1. B2 LiMg in Pm-3m: DFT (r2SCAN) density 1.28 g/cm³, energy above competing phases -3 meV/atom, states at Fermi level 0.39 per eV per atom
2. AsO₄₈Sr₂₄W₇ in P1̄, no. 2: r2SCANh density 6.23 g/cm³, energy above competing phases 21 meV/atom
3. ordered Sr₀.₅Ca₀.₅Al₂O₄ in P2₁, no. 4: DFT (r2SCAN) density 3.23 g/cm³, energy above competing phases 13 meV/atom, cohesive energy 6.24 eV/atom
4. Na2Sn2Se3 in P21/c: r2SCAN+rVV10 density 4.55 g/cm³, energy above competing phases 59 meV/atom, cohesive energy 3.24 eV/atom
5. Sr6Ge5N2 in Pmmn: DFT (r2SCAN) density 4.62 g/cm³, energy above competing phases -8 meV/atom, cohesive energy 3.83 eV/atom, states at Fermi level 0.11 per eV per atom
6. Ga₂Nb₃Ni₃ in Cmcm, no. 63: DFT (r2SCAN) density 8.53 g/cm³, energy above competing phases 133 meV/atom, cohesive energy 5.13 eV/atom, states at Fermi level 0.80 per eV per atom
7. CoLi₂O₁₀Si₄ in P2₁2₁2₁, no. 19: r2SCAN+U density 2.49 g/cm³, energy above competing phases 61 meV/atom
8. L11 silver antimony telluride: r2SCAN+rVV10 density 7.21 g/cm³, energy above competing phases 13 meV/atom, cohesive energy 2.82 eV/atom, states at Fermi level 0.24 per eV per atom; vs expt.: AgSbTe2 (Fm-3m): density = 7.12 g/cm³ (composition possibly Ag19Sb29Te52)